1. amorphous HfO2 with 6.7×10¹⁴ OH/cm², tetrakis(ethylmethylamido)hafnium adsorbed on a full inhibitor layer of ethanol (bound by EtOH + OH* → C2H5O* + H2O; 5.9 per nm²), less one molecule per cell,, 1.19 nm² supercell: transition-state theory on HSE06-D3(BJ)//r2SCAN+rVV10 (remark: not checked against measurements; crowded by its periodic images; one patch of a glass that a learned potential made; with estimated vibrations) Arrhenius Ea for molecular desorption at 250 °C 0.96 eV, base-10 logarithm of the rate constant for desorption of the intact molecule in s⁻¹ at 150 °C 9.0, base-10 logarithm of the rate constant for desorption of the intact molecule in s⁻¹ at 250 °C 11.2, base-10 logarithm of the rate constant for desorption of the intact molecule in s⁻¹ at 350 °C 12.6